Calculated properties

| Formula | Symmetry | Functional | Elastic constant C44 [GPa] | ν (Hill average) | Longitudinal sound speed in the polycrystalline material [km/s] | S-wave velocity of the polycrystalline material [km/s] | Debye temperature derived from elastic moduli [K] |
|---|---|---|---|---|---|---|---|
| Cu₂InGaTe₄ | I4̄2m, no. 121 | N12 | 31.13 | 0.297 | 3.638 | 1.956 | 213.0 |